Computed values

Formula, Space group, System, Theory, Remark, Result, lab value
PdCo3Ni3AgIn4, #6, -, SevenNet-0 (machine-learned potential), -, energy of formation 0.08 eV/atom, -
Cd3In, #221, -, vdW-DF-C09, -, density of states within about 0.4 eV of the Fermi level 0.339 states/eV per atom, -
MnP-type PtSi, -, "(010) face, 5.5 Å thick", DFT-PBE, -, mean distance to the nearest neighbour 2.397 Å; distance between the film's outermost nuclei 3.502 Å; shortest distance between two atoms 2.383 Å, -
WN, #194, "In_{W} defect (site 2 of 2), site fraction 1/16", DFT-PBEsol, doubtful: it includes the strain energy of another functional's geometry, substitution energy 2.32 eV, -
Na2AlGaSi4O12, C2, -, r2SCAN+rVV10, -, mean electron mass 0.44 m_e, -
GaInSb2, #8, -, r2SCAN+rVV10, -, density of states within about 0.4 eV of the Fermi level 0.384 states/eV per atom, -
InGaNAs, P3m1, "(11-20) surface, 7.5 Å film", DFT-PBE, -, ionization energy 5.06 eV, -
In2PSb, P3m1, -, DFT-PBEsol, -, density of states within about 0.2 eV of the Fermi level 0.058 states/eV per atom; shear modulus (Hill average) 23.11 GPa; Young's modulus (Hill average) 60.25 GPa; elastic constant C11 82.63 GPa; elastic constant C12 38.41 GPa; elastic constant C13 28.86 GPa, -
MgGeN2, #166, "V_{Mg}[0] defect, 28-atom host supercell, chemical potentials taken from the elemental phases", DFT-PBE, doubtful: it includes the strain energy of another functional's geometry, defect formation energy 4.89 eV, -
B20 NiSi, -, "(001) face, 8.9 Å thick", DFT-PBE, -, work function 4.77 eV, NiSi (Pnma): work function 4.84 eV
HfZrO4, #4, -, DFT-PBEsol, -, shortest distance between two atoms 2.026 Å, -
Pt2SSe3, #10, "two-dimensional (2D) nanosheet, 1-layer-thick film", r2SCAN+D3(BJ), -, cleavage energy 0.42 J/m2, -